Calculated properties

DFT-LDA predicts that TiBrCl3 in P1 (remark: doubtful: it includes the strain energy of another functional's geometry) has an energy of mixing from TiCl4 and TiBr4 in the C2/c structure of 2.671 meV/atom. vdW-DF-cx predicts that a 2D sheet of carbon in R-3m (1 layer) has a cleavage energy of 0.72 J/m². GGA-PBEsol predicts that WMoIrCu5 in Amm2 has a formation energy of 0.24 eV per atom. GGA-PBEsol predicts that Va_Zr^{0} in a sheet of zirconium nitride chloride (24-atom cell) (remark: doubtful) has an electron affinity of 6.40 eV. r²SCAN predicts that vanadium nitride in P6_3/mmc has a theoretical band gap of 0.00 eV. Measurements on VN (NaCl type, Fm-3m) find a band gap of 0 eV (a metal, no gap). PET-OMAD-S (machine-learned potential) predicts that ordered TlGaSe0.5S1.5 in Pma2 has a highest zone-centre vibration of the computed cell of 359.6 cm⁻¹. r²SCAN predicts that ScGaO3 in R-3 has a theoretical band gap of 4.80 eV. GGA-PBE gives ordered Ba0.8Sr0.2 in I4/m a volume of 55.5 Å³ per atom. DFT-LDA gives a (001) slab of ST12 germanium (8.8 Å film, hydrogen-capped) an electron affinity of 3.39 eV. vdW-DF predicts that In2AlGa2As5 in P1 has a formation energy of -0.37 eV per atom. GGA-PBE predicts that a (11-20) slab of Al2NP in R3m (8.6 Å film) has an ionization energy of 5.09 eV. PW91 predicts that a (010) slab of ordered NiGe0.5Si0.5 in P2_1/m (6.8 Å film) (remark: doubtful: it includes the strain energy of another functional's geometry) has a surface energy of 1.72 J/m². SevenNet-0 (machine-learned potential) predicts that Va_O^{0} (next to 4 Ge) in ordered Sn0.5Ge0.5O in P4/nmm (32-atom cell, from the pure elements) (remark: doubtful: it includes the strain energy of another functional's geometry) has a formation energy of 3.32 eV. GGA-PBE predicts that a (11-20) slab of ordered Sn0.5Ge0.5Se0.5Te0.5 in R3m (8.4 Å film) (remark: doubtful: it includes the strain energy of another functional's geometry) has a surface energy of 0.21 J/m². HSE06@PBE gives the (010) surface of GeSi2N4 in P21/m (5.9 Å film) an ionization energy of 7.05 eV. DFT-LDA predicts that Hf5CN4 in R-3m has a density of states within about 0.4 eV of the Fermi level of 0.266 states/eV per atom.